monoanion [AgCl$_{2}$]⁻ in water solution, linear singlet complex by ωB97M-V/SMD//B3LYP-D4 with no outer waters -> silver–chlorine Wiberg bond order (WBO) 0.33